compound; symmetry; case; functional; lattice thermal conductivity in its best direction at 300 K by the Boltzmann equation in r2SCAN [W/(m K)]; lattice thermal conductivity in r2SCAN with dispersion forces at 300 K in the worst direction [W/(m K)]; ratio of the best direction's lattice thermal conductivity to the worst's at 300 K by the Boltzmann equation in r2SCAN; mean lattice thermal conductivity with one isotope of each element at 300 K by the Boltzmann equation in r2SCAN [W/(m K)]; mean width of the phonons, as a share of their frequency, at 300 K by the Boltzmann equation in r2SCAN [%]; free path beyond which half of the heat is carried at 300 K by the Boltzmann equation in r2SCAN [nm]
HfTeSe; P3m1; temperature: 300; r2SCAN+D4; 9.00; 1.26; 7.12; 6.48; 1.9; 62.5